formula	space group	method	result
tetragonal Cd₆FeO₈	I4/mmm	r2SCAN+U	Fe–O nearest-neighbor distance 1.91 Å; Cd–O nearest-neighbor distance 2.30 Å
orthorhombic Mg₃PdSn	Pmma	r2SCAN meta-GGA	Mg–Pd nearest-neighbor distance 2.72 Å; Sn–Sn nearest-neighbor distance 3.06 Å
hexagonal Hf₂NiAs₂	P6₃/mmc	r2SCAN meta-GGA	Ni–As nearest-neighbor distance 2.25 Å; Hf–As nearest-neighbor distance 2.68 Å
monoclinic CsK₃Ag₂Sb₂	Pm	r2SCAN+rVV10	Ag–Sb nearest-neighbor distance 2.69 Å; K–Sb nearest-neighbor distance 3.56 Å; K–K nearest-neighbor distance 3.66 Å; Cs–K nearest-neighbor distance 3.69 Å
cubic ordered Zr₀.₂₅Ti₀.₇₅N	Pm3̄m	r2SCAN meta-GGA	Ti–N nearest-neighbor distance 2.17 Å; Zr–N nearest-neighbor distance 2.17 Å
Mn2PtBr8	C2/m	r2SCAN+U+rVV10	Mn–Br nearest-neighbor distance 2.44 Å; Pt–Br nearest-neighbor distance 2.49 Å
monoclinic Ba₂Hg₃Sb₂	C2/m	r2SCAN+rVV10	Hg–Hg nearest-neighbor distance 2.83 Å; Hg–Sb nearest-neighbor distance 3.00 Å; Ba–Sb nearest-neighbor distance 3.50 Å
monoclinic zinc orthovanadate (Zn₃V₂O₈)	C2/c	r2SCAN meta-GGA	V–O nearest-neighbor distance 1.66 Å; Zn–O nearest-neighbor distance 1.93 Å
triclinic C₆H₈Li₂O₄	P1̄	r2SCAN+rVV10	H–C nearest-neighbor distance 1.09 Å; C–O nearest-neighbor distance 1.26 Å; C–C nearest-neighbor distance 1.52 Å; Li–O nearest-neighbor distance 1.90 Å
K2Fe(SO4)2·2H2O	P-1	r2SCAN+U	H–O nearest-neighbor distance 0.97 Å; S–O nearest-neighbor distance 1.47 Å; Fe–O nearest-neighbor distance 2.09 Å; K–O nearest-neighbor distance 2.74 Å
triclinic C₈H₅BrO₄	P1̄	r2SCAN+rVV10	H–O nearest-neighbor distance 1.01 Å; C–H nearest-neighbor distance 1.08 Å; C–O nearest-neighbor distance 1.23 Å; C–C nearest-neighbor distance 1.38 Å; C–Br nearest-neighbor distance 1.89 Å
tetragonal Y₂Ni₂Pt₅Al	P4/mbm	r2SCAN meta-GGA	Ni–Pt nearest-neighbor distance 2.51 Å; Y–Ni nearest-neighbor distance 2.62 Å; Pt–Al nearest-neighbor distance 2.76 Å
rhombohedral YCoIr₂Ga₄	R3̄m	r2SCAN meta-GGA	Co–Ga nearest-neighbor distance 2.50 Å; Ir–Ga nearest-neighbor distance 2.52 Å; Y–Ga nearest-neighbor distance 2.97 Å
orthorhombic Y₃Au₄Zn₄	Immm	r2SCAN meta-GGA	Au–Zn nearest-neighbor distance 2.53 Å; Y–Au nearest-neighbor distance 3.10 Å
orthorhombic Sr₆MgAg₅	Immm	r2SCAN meta-GGA	Sr–Ag nearest-neighbor distance 3.31 Å; Sr–Mg nearest-neighbor distance 3.47 Å
tetragonal CaMg₁₄Zr	P4/mmm	r2SCAN meta-GGA	Mg–Mg nearest-neighbor distance 3.01 Å; Mg–Zr nearest-neighbor distance 3.11 Å; Ca–Mg nearest-neighbor distance 3.26 Å
monoclinic Sr₂CePtO₆	C2/m	r2SCAN meta-GGA	Pt–O nearest-neighbor distance 2.01 Å; Ce–O nearest-neighbor distance 2.21 Å; Sr–O nearest-neighbor distance 2.55 Å
tetragonal Sc₅Fe₂Au	I4/mcm	r2SCAN meta-GGA	Fe–Fe nearest-neighbor distance 2.24 Å; Sc–Fe nearest-neighbor distance 2.76 Å; Sc–Au nearest-neighbor distance 2.92 Å
Sr3In2Sn9	Immm	r2SCAN meta-GGA	Sn–Sn nearest-neighbor distance 3.01 Å; In–Sn nearest-neighbor distance 3.02 Å; Sr–In nearest-neighbor distance 3.40 Å; Sr–Sn nearest-neighbor distance 3.66 Å
monoclinic K₂TbTmS₄	P2/m	r2SCAN+rVV10	Tm–S nearest-neighbor distance 2.72 Å; Tb–S nearest-neighbor distance 2.76 Å; K–S nearest-neighbor distance 3.14 Å
monoclinic C₁₈H₁₆N₆	P2₁/c	r2SCAN+rVV10	C–H nearest-neighbor distance 1.08 Å; C–N nearest-neighbor distance 1.33 Å; C–C nearest-neighbor distance 1.37 Å
triclinic NiV₁₁O₁₈	P1	r2SCAN+U	V–O nearest-neighbor distance 1.93 Å; Ni–O nearest-neighbor distance 2.01 Å
monoclinic Sr₂AgAu₆Zn	C2/m	r2SCAN meta-GGA	Au–Zn nearest-neighbor distance 2.57 Å; Ag–Au nearest-neighbor distance 2.74 Å; Sr–Au nearest-neighbor distance 3.26 Å
rhombohedral CaMn₄S₈	R3̄m	r2SCAN meta-GGA	Mn–S nearest-neighbor distance 2.37 Å; Ca–S nearest-neighbor distance 2.80 Å